DFT results

When the dissociation of adsorbed CH3C(CH2)NH2 into adsorbed CH3C(CH)NH2 and H on Co(0001) is calculated with rev-vdW-DF2 (remark: not checked against measurements), the reaction energy E_rxn, non-interacting separate adsorbates is -0.18 eV.